We ran r²SCAN on the Cd-Si pair (Cd_In–Si_In) in indium(III) phosphide (InP) (net charge 0 e) (remark: such values missed their lab check, which had only other elements; one k-point can split like atoms by about 0.3 eV) and found that its initial-state P 2p binding-energy shift from the perfect crystal (one atom 1.3 Å from the defect's centre) is 0.14 eV, its initial-state P 2p binding-energy shift from the perfect crystal (mean over 2 atoms 3.1 Å from the defect's centre) is 0.43 eV, its initial-state P 2p binding-energy shift from the perfect crystal (mean over 2 atoms 3.3 Å from the defect's centre) is -0.33 eV, its initial-state In 3d binding-energy shift from the perfect crystal (mean over 2 atoms 3.5 Å from the defect's centre) is 0.09 eV, its initial-state In 3d binding-energy shift from the perfect crystal (mean over 2 atoms 3.6 Å from the defect's centre) is 0.06 eV and its initial-state P 2p binding-energy shift from the perfect crystal (one atom 4.2 Å from the defect's centre) is 0.45 eV.